Computed values

Q: What does transition-state theory on HSE06-D3(BJ)//r2SCAN+rVV10 give for the reaction O-H* + Ru(tmm)(CO)3 → O-Ru(CO)3(tmm·H)* (Ru(tmm)(CO)3 = tricarbonyl(trimethylenemethane)ruthenium) at a full inhibitor layer of (dimethylamino)trimethylsilane (bound by SiMe3(NMe2) + H* → SiC3H9* + C2H7N; 2.8 per nm²), less one molecule per cell, on amorphous SiO2 with 4.1×10¹⁴ OH/cm² (1.45 nm² supercell, gas pressure 10 Pa) (remark: not checked against measurements; one patch of a glass that a learned potential made; the slab has a lower form; with estimated vibrations)?
A: The Arrhenius activation energy of the surface reaction starting from the adsorbed state at 250 °C is 1.70 eV, the log10 of the rate constant from the adsorbed state in s⁻¹ at 250 °C is -4.4, the log10 of the backward rate constant (s⁻¹) at 250 °C is 2.1 and the log10 of the gross forward rate per site in s⁻¹ at 250 °C, not corrected for the reverse reaction is -12.7.

Q: What does transition-state theory on HSE06-D3(BJ)//r2SCAN+rVV10 give for the reaction [C8H17O3P]H* + RuO4 → [C8H17O3P]ORuO2(OH)* at a full inhibitor layer of octylphosphonic acid (bound by OctPO3H2 + NH2* → PC8H18O3* + NH3; 4.3 per nm²), less one molecule per cell, on amorphous Si3N4 with 4.3 NH2 and 4.3 NH per nm² (1.16 nm² cell, gas at 10 Pa) (remark: not checked against measurements; an unconfirmed saddle; its edge-sharing tetrahedra may be unusually reactive; its electronic state is in doubt; one patch of a glass that a learned potential made; the reference layer relaxed to a lower form; the slab has a lower form; with estimated vibrations)?
A: The Arrhenius activation energy of the surface reaction starting from the adsorbed state at 250 °C is 0.88 eV, the log10 of the rate constant from the adsorbed state in s⁻¹ at 250 °C is 3.5, the log10 of the backward rate constant (s⁻¹) at 250 °C is -12.6 and the log10 of the reaction probability at 250 °C is -9.4.

Q: What does transition-state theory on HSE06-D3(BJ)//r2SCAN+rVV10 give for the reaction O-H* + MoO2Cl2 → O-MoO2Cl* + HCl at a full inhibitor layer of 2,2,6,6-tetramethyl-3,5-heptanedione (enol) (bound by Hthd + OH* → C11H19O2* + H2O; 1.8 per nm²), less one molecule per cell, on amorphous Al2O3 with 7.2×10¹⁴ OH/cm² (1.11 nm² supercell, gas pressure 10 Pa) (remark: not checked against measurements; one patch of a glass that a learned potential made; the slab has a lower form; with estimated vibrations)?
A: The Arrhenius activation energy of the surface reaction starting from the adsorbed state at 400 °C is 0.74 eV, the log10 of the rate constant from the adsorbed state in s⁻¹ at 400 °C is 7.7, the log10 of the backward rate constant (s⁻¹) at 400 °C is 10.1, the k_B T² d ln k_des/dT for the gaseous product at 400 °C is 0.40 eV, the log10 of the desorption rate constant of the gaseous product in s⁻¹ at 400 °C is 12.5 and the log10 of the reaction probability at 400 °C is 0.0.

Task: estimate the transition-state theory on optB88-vdW//r2SCAN+rVV10 result for the reaction HfCp(NMe2)3 → C11H22HfN3* + H* (by C-H scission; HfCp(NMe2)3 = (cyclopentadienyl)tris(dimethylamido)hafnium) at a full inhibitor layer of methanesulfonic acid (bound by MeSO3H → CH3SO3* + ½ H2; 6.1 per nm²), less one molecule per cell, on bare W(110) (1.48 nm² cell, gas at 10 Pa) (remark: not checked against measurements; a lower path may exist; the inhibitors move aside, over an unknown barrier; with estimated vibrations).
Answer: Arrhenius activation energy of the surface reaction starting from the adsorbed state at 250 °C 2.41 eV, log10 of the rate constant from the adsorbed state in s⁻¹ at 250 °C -15.0, log10 of the backward rate constant (s⁻¹) at 250 °C 9.6 and log10 of the reaction probability at 250 °C -25.2

Q: What does transition-state theory on HSE06-D3(BJ)//r2SCAN+rVV10 give for the reaction [C2H5O]* + HfCl4 → Cl* + [C2H5O]HfCl3 at a full inhibitor layer of ethanol (bound by EtOH + OH* → C2H5O* + H2O; 5.9 per nm²) on amorphous HfO2 with 6.7×10¹⁴ OH/cm² (1.19 nm² supercell, gas pressure 10 Pa) (remark: not checked against measurements; from a constrained structure, not a true saddle; one patch of a glass that a learned potential made; the top may be a constrained point on the way into the layer; with estimated vibrations)?
A: The Arrhenius activation energy of the surface reaction starting from the adsorbed state at 250 °C is 0.50 eV, the log10 of the rate constant from the adsorbed state in s⁻¹ at 250 °C is 7.2 and the log10 of the reaction probability at 250 °C is -3.2.

Task: estimate the transition-state theory on r2SCAN+rVV10 result for the reaction Ru(tmm)(CO)3 → C7H5O3Ru* + H* (by C-H scission; Ru(tmm)(CO)3 = tricarbonyl(trimethylenemethane)ruthenium) at a full inhibitor layer of ethanol (bound by EtOH → C2H5O* + ½ H2; 5.7 per nm²) on bare Ru(0001) surface (1.57 nm² supercell, gas pressure 10 Pa) (remark: not checked against measurements; an unconfirmed saddle; the inhibitors move aside, over an unknown barrier; with estimated vibrations).
Answer: Arrhenius activation energy of the surface reaction starting from the adsorbed state at 250 °C 1.04 eV, lg(A/s⁻¹) for the forward reaction of the adsorbed reactant, T = 250 °C 12.5, log10 of the rate constant from the adsorbed state in s⁻¹ at 250 °C 2.5, log10 of the backward rate constant (s⁻¹) at 250 °C 6.1 and log10 of the reaction probability at 250 °C -11.6